DFT results

manganese selenate (MnSeO₄) (Pnma) by MS2 (remark: not the ground state) => largest local magnetic moment (spin contribution) 4.575 μB [experiment: ordered moment 5 μB (CuSO4 type, for Mn, neutron diffraction)]